Computed values

r²SCAN+rVV10 run on amorphous SiO2 with 4.1 OH per nm², reaction O-H* + Ru(cymene)(chd) → O-Ru(cymene)(chd·H)* (Ru(cymene)(chd) = (1,3-cyclohexadiene)(p-cymene)ruthenium) at a full inhibitor layer of bis(dimethylamino)dimethylsilane (bound by SiMe2(NMe2)2 + H* → SiC4H12N* + C2H7N; 2.1 per nm²), less one molecule per cell,, 1.45 nm² cell (remark: one patch of a glass that a learned potential made; the reference layer relaxed to a lower form; the slab has a lower form) finished: partial charge of the reacting O atom at the transition state from Bader analysis = -1.55 e, partial charge of the reacting H atom at the transition state from Bader analysis = 0.33 e, partial charge of the reacting Ru atom at the transition state from Bader analysis = 0.74 e, partial charge of the reacting C atom at the transition state from Bader analysis = -0.19 e
r²SCAN+rVV10 run on amorphous Al2O3 with 7.2 OH per 100 Å² of surface, reaction [C5H7O2]* + Mo(MeCp)(CO)2(NO) → [C5H7O2]Mo(MeCp)(CO)(NO)* + CO (Mo(MeCp)(CO)2(NO) = dicarbonyl(methylcyclopentadienyl)(nitrosyl)molybdenum) at a full inhibitor layer of acetylacetone (enol) (bound by Hacac + OH* → C5H7O2* + H2O; 3.6 per nm²), in-plane cell area 1.11 nm² (remark: an unconfirmed saddle; one patch of a glass that a learned potential made; the slab has a lower form) finished: partial charge of the reacting O atom at the transition state from Bader analysis = -1.22 e, partial charge of the reacting Mo atom at the transition state from Bader analysis = 1.59 e, partial charge of the reacting C atom at the transition state from Bader analysis = 0.99 e
r²SCAN+rVV10 run on amorphous HfO2 with 6.7 OH per 100 Å² of surface, reaction O-H* + SiMe3(NEt2) → O-SiMe3* + HNEt2 (SiMe3(NEt2) = (diethylamino)trimethylsilane), in-plane cell area 1.19 nm² (remark: one patch of a glass that a learned potential made; the saddle covers only part of the step) finished: partial charge of the reacting O atom at the transition state from Bader analysis = -1.39 e, partial charge of the reacting H atom at the transition state from Bader analysis = 0.46 e, partial charge of the reacting Si atom at the transition state from Bader analysis = 2.96 e, partial charge of the reacting N atom at the transition state from Bader analysis = -1.28 e